{"compound": "ScGaO3", "space_group": "R-3c", "method": "r2SCAN", "lowest optical phonon at the zone centre (negative if imaginary) [cm⁻¹]": -240.1, "mean electronic relative permittivity": 4.525, "long-wavelength refractive index (mean over directions)": 2.127, "birefringence (extraordinary less ordinary index)": -0.135}
{"compound": "MgBeGe2As4", "space_group": "I-4", "method": "PET-OMAD-S (machine-learned potential)", "lowest optical phonon at the zone centre (negative if imaginary) [cm⁻¹]": 73.24}